DFT results

Within GGA-PBEsol, Al replacing Ti in the TiN(111) / a-HfO2 / TiN(111) stack with 5.2 O atoms per nm² in excess (in the electrode's outer plane at interface 1, at a site bonded to 3 N + 3 O, 8.6×10¹³ per cm²) (remark: one site in one model; not checked against measurements) is found to have a formation energy at the electrode's Fermi level (against fcc Al and hcp Ti) of 1.44 eV.